{"compound": "MoS3", "space_group": "Cm", "method": "r²SCAN+rVV10", "magnetic moment [μB/atom]": 0.00}